At the HISS level, ZrTiV10 [C2/m] shows a density of states N(E) averaged over approximately EF ± 0.4 eV of 1.050 states/eV per atom.
According to DFT (PBEsol), BaSr2ZrAl2O9 [P-3m1] (-0.5% biaxial strain in the (0001) plane) has a V/N of 12.1 Å³ per atom.
At the SevenNet-0 (machine-learned potential) level, CoPtSi4 [P4/mmm] (at 9 GPa) (remark: doubtful: it relaxed to a cell whose proportions differ from the given one's by over 8%) shows a V/N of 13.7 Å³ per atom.
At the HSE06+D3(BJ) level, LaLu2F3At6 [Cm] (remark: without LO-TO splitting) shows a highest Γ-point phonon frequency of 289 cm-1.
According to DFT (PBEsol), MgCdNb2S7 [C2] has a V/N of 24.6 Å³ per atom.
At the MACE-MPA-0+D3(BJ) (machine-learned potential) level, Rb2NaAgTiSe4 [C222] shows a V/N of 30.3 Å³ per atom.
At the PET-MAD-S 1.6 (machine-learned potential) level, FrBa2F5 [I4/mmm] shows a V/N of 22.1 Å³ per atom.
At the DFT (PBEsol) level, RaS2 [C2/c] shows a V/N of 30.5 Å³ per atom.